clean (111) surface of iridium, band of the antisymmetric N-C stretch of CH3 bonded to N (mixed with the rock of CH3 bonded to N; the higher in wavenumber of 2 such; one mode per cell) at the reacting site before the step NMe2* + H* → HNMe2 (earlier: HNMe2 dissociates at a bond to H), cell area 1.0 nm² by rev-vdW-DF2 => average bond length for the stretching mode 1.475 Å
amorphous Al2O3 with 7.2 OH/nm², band of the O-H stretch of OH bonded to two Al (the lower in wavenumber of 2 such; one mode per cell), cell area 1.1 nm² by rev-vdW-DF2 (remark: not checked against measurements; one small patch, and a learned potential made the glass) => IR intensity per cell from the dynamic dipole normal to the surface 38 km/mol
H transfer to the surface (CH3* → CH2* + H*) on the Al-terminated Al3Ti(110) slab with a preadsorbed C layer of 12.1 atoms nm⁻², surface cell area 1.4 nm² by r2SCAN+rVV10//rev-vdW-DF2 (remark: the same calculation in rev-vdW-DF2 missed its lab check on clean surfaces' barriers; the layer has a lower arrangement that the search missed; the surface itself rearranges; counts from the reactant's rearranged layer; the search may have missed a lower arrangement of the layer; may include a further rebuilding of the surface) => transition-state destabilization relative to the clean surface, both energies referenced to the gas (positive = less stable) -0.60 eV
SiO2 [No. 92], α-cristobalite type, uniaxial-stress tension in the [100] direction, remaining stresses relaxed by r2SCAN meta-GGA (remark: not checked against measurements) => nominal tensile strain at the stress maximum 37.1 %
Cu [Fm-3m], randomly placed Mn atoms on Cu sites, 2.9 per 100 lattice sites, begun with parallel moments by LDA on PBEsol geometries (remark: from only two cells) => magnetic moment magnitude averaged over atoms 0.10 μB, largest local magnetic moment magnitude 3.27 μB
4H-SiC, Ti_{Si}-F_{C} associate, 4H polytype, charge 0, spin 1/2, on the hexagonal site of Si and the quasi-cubic site of C, about Cs symmetry, nucleus: Ti with 3 C at 1.99 to 2.08 Å and 1 F at 2.02 Å, part of the defect and with the most spin by DD-PBE0 on HSE06 geometries => atomic spin population (Voronoi partitioning) 0.507 electrons
Pt2Si [I4/mmm], free-standing 0.7 nm thick (001) film, 5 atomic layers, both faces Si-terminated, 300 K, current along [010] by PBEsol on rescaled r2SCAN geometries (remark: not checked against measurements) => G_ball/W (ΔE_F = -0.2 eV) 4.66 G₀/nm, G_ball/W (ΔE_F = -0.1 eV) 6.19 G₀/nm, G_ball/W (ΔE_F = +0.1 eV) 5.65 G₀/nm, G_ball/W (ΔE_F = +0.2 eV) 5.51 G₀/nm
zinc blende GaAs, Sn_{Ga}-O_{As} associate, lowest-energy configuration for each charge state by HSE06 hybrid DFT (remark: the pair may not be bound) => thermodynamic transition level ε(+2/0) relative to the valence band maximum at a hydrostatic volumetric strain of -1.5% 0.182 eV, thermodynamic transition level ε(+2/0) relative to the valence band maximum at a hydrostatic volumetric strain of +1.5% 0.259 eV, charge transition level ε(+2/0) relative to the VBM at -2% biaxial strain in the (001) plane, most favorable defect orientation 0.069 eV, charge transition level ε(+2/0) relative to the VBM at +2% biaxial strain in the (001) plane, most favorable defect orientation 0.139 eV, (+2/0) charge transition level above the VBM at -1% strain under uniaxial stress along [110], most favorable defect orientation 0.141 eV, (+2/0) charge transition level above the VBM at +1% strain under uniaxial stress along [110], most favorable defect orientation 0.194 eV
ordered Hf0.5Zr0.5O2 [No. 7], N_{i} defect, total spin moment of 0 μB in the +1 charge state and 1 μB in the 0 charge state by HSE06 hybrid DFT (remark: one vibration describes it poorly; the host also self-traps holes; such barriers missed their lab check, and real ones can be far lower) => classical h⁺ capture barrier (CCD curve crossing, q_initial = 0) 0.14 eV
amorphous In-Ga oxide (In:Ga = 3:1), O atom (bonded to 4 In; 3.89 Å from the defect) at interstitial H (charge -1; as a hydroxyl; nearest metals Ga at 2.3 Å, In at 2.7 Å, In at 2.8 Å, In at 2.9 Å and In at 3.1 Å) by HSE06 on r2SCAN geometries (remark: such values missed their lab check; a learned potential made the glass; metals trap two of the electrons, and in HSE06 such forms are almost never as stable as charge +1; includes a lasting rearrangement of the glass) => C_Q (e²qQ/h) of ¹⁷O 1.86 MHz
Pt diffusion along the (10-12)[1-210] symmetric tilt grain boundary in hcp Ru by DFT (PBEsol) (remark: the same calculation in r2SCAN missed its lab check) => activation enthalpy of diffusion in the [1-210] direction, including any defect formation enthalpy 4.15 eV, activation enthalpy of diffusion in the [10-1-1] direction, including any defect formation enthalpy 4.42 eV, change in diffusion activation energy from bulk to boundary (direction of lowest activation energy) -1.19 eV, Q_gb,min − Q_bulk + E_seg -1.35 eV
a free-standing (111) film of 5 cation layers cut from polar orthorhombic (Pca21) HfO2, polar axis c, with 3 HCl taken up on each face per 45 Å² cell by r2SCAN+rVV10 (remark: not checked against measurements) => average M–(μ_3-OH) bond length at the P+ surface 2.31 Å, mean q_Bader of OH bound to 3 cations (P+ surface) -0.69 e
cubic BN (F-43m) doped with O on 6.25% of the N sites (5.3×10²¹ cm⁻³), periodically repeated neutral dopants, lattice constants fixed at the undoped r2SCAN values, no SOC by r2SCAN meta-GGA (remark: not checked against measurements) => Bloch character of the unfolded band at the Fermi energy 69 %, contribution of oxygen orbitals to the band on the Fermi surface (FS) 9.1 %, percentage contribution of the replaced atom to the undoped band at the Fermi level 2.2 %
polar orthorhombic (Pca21) ZrO2 with uncompensated vacancies on 3.12% of the O sites, (001) film at +2% biaxial strain, Zr32O62 cell, uniform polarization reversal with oxygen crossing the cation planes, through Pbcm by r2SCAN meta-GGA (remark: the same calculation in r2SCAN+rVV10 missed its lab check; real films switch at far lower fields) => intrinsic switching field from the maximum slope of the energy path, forward 12.8 MV/cm, E_c,int from the path's maximum slope, backward direction 12.7 MV/cm
cubic In2O3, Ir_{In} defect, S6-symmetry In site, charge +1, N↑ − N↓ = 1, free carriers not scattering phonons by HSE06 (partly with r2SCAN force constants) + T-matrix and Boltzmann transport (remark: the same calculation in r2SCAN missed its lab check on dopants that give free carriers; the defect's scattering is probably a little low; leaves out scattering by the defect's spin or reorientation) => defect concentration for a 10% reduction in lattice thermal conductivity at 300 K 2.3e+20 per cm³
zircon-type HfSiO4, N_{O}-La_{Hf} associate, lowest-energy configuration for each charge state by HSE06 hybrid DFT (remark: the pair may not be bound; the supercell may bias an open shell's anisotropy; not checked against measurements) => thermodynamic transition level ε(0/-1) relative to the valence band maximum at a hydrostatic volumetric strain of -1.5% 2.084 eV, thermodynamic transition level ε(0/-1) relative to the valence band maximum at a hydrostatic volumetric strain of +1.5% 2.079 eV, defect level E(0/-1) − E_v, (001) biaxial strain of -2% 2.055 eV, defect level E(0/-1) − E_v, (001) biaxial strain of +2% 2.097 eV, (0/-1) charge transition level above the VBM at -1% strain under uniaxial stress along [100], most favorable defect orientation 2.090 eV, (0/-1) charge transition level above the VBM at +1% strain under uniaxial stress along [100], most favorable defect orientation 2.102 eV